1. gallium nitride GaN in P63mc, hexagonal, primary knock-on gallium atom, wurtzite phase, recoil atom with 4 N bonds, 192-atom simulation cell, 0 K, recoil direction [-0.52 1 -0.48 0.13] at 41° to a bonded neighbour, trajectory missing the Ga atom 3.2 Å ahead by 0.5 Å, one trajectory, 46.9 eV recoil: r2SCAN molecular dynamics PKA displacement at t = 59.12 fs 2.95 angstrom, PKA displacement at t = 87.86 fs 2.83 angstrom, PKA displacement at t = 128.75 fs 2.61 angstrom, PKA displacement at t = 194.39 fs 1.95 angstrom, PKA displacement at t = 291.94 fs 2.01 angstrom, PKA displacement at t = 434.96 fs 3.27 angstrom
2. SiC in P63mc, hexagonal, primary knock-on silicon atom, 4H polytype, single trajectory of a 42.8 eV PKA on one of the inequivalent sites, coordinated by 4 C, 192-atom supercell at 0 K, recoil direction about 3° from [000-1] and 68° from the direction to a bonded neighbor, impact parameter 0.2 Å with the C atom 3.1 Å ahead: r2SCAN molecular dynamics PKA displacement at t = 3.28 fs 0.56 angstrom, PKA displacement at t = 5.27 fs 0.88 angstrom, PKA displacement at t = 7.32 fs 1.21 angstrom, PKA displacement at t = 10.88 fs 1.73 angstrom, PKA displacement at t = 16.62 fs 2.17 angstrom, PKA displacement at t = 24.49 fs 2.31 angstrom
3. gallium antimonide GaSb in F-43m, cubic, primary knock-on gallium atom, PKA coordinated by 4 Sb, 144-atom supercell, 0 K, recoil direction [-1 -0.72 0.65], 11° from the direction to a bonded neighbor, impact parameter 0.5 Å with the Sb atom 2.6 Å ahead, single trajectory, PKA energy 15.7 eV: r2SCAN molecular dynamics (remark: the pseudopotentials are a few % off in the closest collision) PKA displacement at t = 57.52 fs 1.11 angstrom, PKA displacement at t = 88.48 fs 0.96 angstrom, PKA displacement at t = 134.47 fs 0.90 angstrom, PKA displacement at t = 194.47 fs 1.49 angstrom, PKA displacement at t = 292.17 fs 3.10 angstrom, PKA displacement at t = 435.47 fs 3.43 angstrom
4. tungsten selenide WSe2, primary knock-on tungsten atom, 2H polytype (6 Se neighbours), 150-atom box at 0 K on the r2SCAN+rVV10 lattice, knock-on velocity parallel to [1 -0.71 -0.29 -0.73], 24° from head-on at a bonded neighbour, clearing the Se atom 2.3 Å ahead by 1.0 Å, single 27.1 eV knock-on run: r2SCAN molecular dynamics PKA displacement at t = 9.45 fs 0.49 angstrom, PKA displacement at t = 14.04 fs 0.71 angstrom, PKA displacement at t = 19.18 fs 0.93 angstrom, PKA displacement at t = 27.89 fs 1.22 angstrom, PKA displacement at t = 43.15 fs 1.60 angstrom, PKA displacement at t = 63.25 fs 2.07 angstrom
5. MoS2, recoiling Mo atom, 2H polytype, bonded to 6 S, 150-atom cell at 0 K, at r2SCAN+rVV10's lattice, kicked along [-1 0.73 0.27 -0.02], 55° from pointing at a bonded neighbour, on a line that passes 0.8 Å from the Mo atom 3.1 Å ahead, one trajectory after a recoil of 42.8 eV: r2SCAN molecular dynamics PKA displacement at t = 763.85 fs 3.07 angstrom, PKA displacement at t = 1147.28 fs 3.21 angstrom
6. Si2N2O, primary knock-on silicon atom, sinoite-type, a > b > c, 3 N + 1 O coordinated site, 200 atoms, T = 0 K, PKA direction [0.15 0.22 -1], 48° off the closest bond, passing 0.8 Å from the N atom 3.1 Å ahead, one run with a 61.6 eV recoil: r2SCAN molecular dynamics PKA displacement at t = 37.16 fs 2.52 angstrom, PKA displacement at t = 54.68 fs 2.47 angstrom, PKA displacement at t = 83.12 fs 2.01 angstrom, PKA displacement at t = 123.6 fs 1.46 angstrom, PKA displacement at t = 183.64 fs 1.58 angstrom, PKA displacement at t = 275.7 fs 1.03 angstrom
7. aluminum fluoride AlF3, primary knock-on fluorine atom, α-AlF3, CN 2 (Al), 176-atom box at 0 K, [-0.74 -0.26 1 0.58] recoil 97° from the nearest neighbour bond, impact parameter 0.1 Å on the F atom 2.9 Å away along the path, one trajectory, PKA energy 24.8 eV: r2SCAN molecular dynamics PKA displacement at t = 2.84 fs 0.45 angstrom, PKA displacement at t = 4.26 fs 0.67 angstrom, PKA displacement at t = 6.41 fs 0.99 angstrom, PKA displacement at t = 9.4 fs 1.41 angstrom, PKA displacement at t = 13.64 fs 1.84 angstrom, PKA displacement at t = 20.66 fs 2.00 angstrom
8. indium gallium zinc oxide InGaZnO4, primary knock-on oxygen atom, layered, Ga/Zn ordered, cell edges b < a < c, bound to 2 Ga and 2 Zn, 182 atoms in the cell, 0 K, PKA direction [-0.03 -1 -0.16] (44° from the nearest bond direction), aimed 0.7 Å wide of the Ga atom 3.9 Å ahead, one 17.2 eV recoil trajectory: r2SCAN molecular dynamics (remark: may be off, as a trajectory didn't conserve energy well) PKA displacement at t = 28.67 fs 2.69 angstrom, PKA displacement at t = 43.31 fs 3.28 angstrom, PKA displacement at t = 64.56 fs 3.76 angstrom, PKA displacement at t = 94.89 fs 4.23 angstrom, PKA displacement at t = 138.84 fs 4.74 angstrom, PKA displacement at t = 209.36 fs 4.83 angstrom